{"compound": "orthorhombic C₇H₄BrF₂NO", "space_group": "#19", "method": "r2SCAN+rVV10", "C 2p orbital occupancy per atom": 2.5, "centre of gravity of the occupied C 2p states with respect to the top of the valence band [eV]": -5.27, "H 1s orbital occupancy per atom": 0.7, "centre of gravity of the occupied H 1s states with respect to the top of the valence band [eV]": -6.44, "O 2p orbital occupancy per atom": 4.7, "centre of gravity of the occupied O 2p states with respect to the top of the valence band [eV]": -3.11}
{"compound": "tetragonal Cu₃GaS₄", "space_group": "#121", "method": "DFT-r2SCAN", "reflectivity at 450 nm [%]": 8, "reflectivity at 550 nm [%]": 5, "reflectivity at 633 nm [%]": 16, "reflectivity at 650 nm [%]": 30}